Calculated properties

With r2SCAN, we obtain for LaCl2F [C2/c] an electrons per atom (filled shells, La 5d) of 1.1, a band centre from the valence band top (filled shells, La 5d) of -2.38 eV, an electrons per atom (filled shells, La 4f) of 0.2, a band centre from the valence band top (filled shells, La 4f) of -1.78 eV, an electrons per atom (filled shells, Cl 3p) of 5.4 and a band centre from the valence band top (filled shells, Cl 3p) of -1.11 eV. With r2SCAN, we obtain for Au6Zn2In [C2/m] an electrons per atom (filled shells, Au 5d) of 9.7, a band centre from the Fermi level (filled shells, Au 5d) of -4.53 eV, an electrons per atom (filled shells, Zn 3d) of 10, a band centre from the Fermi level (filled shells, Zn 3d) of -7.58 eV, an electrons per atom (filled shells, In 5s) of 1.4 and a band centre from the Fermi level (filled shells, In 5s) of -5.69 eV. Calculations on TiCo6Si6 [P6/mmm] with r2SCAN yield an electrons per atom (filled shells, Ti 3d) of 3.0, a band centre from the Fermi level (filled shells, Ti 3d) of -2.43 eV, an electrons per atom (filled shells, Co 3d) of 8.0, a band centre from the Fermi level (filled shells, Co 3d) of -2.21 eV, an electrons per atom (filled shells, Si 3p) of 2.9 and a band centre from the Fermi level (filled shells, Si 3p) of -4.66 eV. Calculations on NaCr2CmO8 [I-4m2] with r2SCAN yield an electrons per atom (filled shells, O 2p) of 4.7 and a band centre from the valence band top (filled shells, O 2p) of -2.52 eV.